Computed values

Q: What does RPBE give for nitrogen diffusion along the [-111]-tilt Σ13 (431) symmetric grain boundary in bcc Mo (remark: the same calculation in r2SCAN missed its lab check)?
A: The barrier to interstitial diffusion of N along [-111] is 0.84 eV and the barrier to interstitial diffusion of N along [2-57] is 1.13 eV.

Q: What does PBEsol give for N diffusion along the coincidence interface of Ir(111) with N-terminated wurtzite AlN(000-1) (matched at 4:3 surface cells, rotated by 30°, AlN strained by 1% and 1%) (remark: the same calculation in r2SCAN missed its lab check; an idealized interface)?
A: The barrier to interstitial diffusion of N along [-101] is 0.79 eV and the barrier to interstitial diffusion of N along [1-21] is 0.79 eV.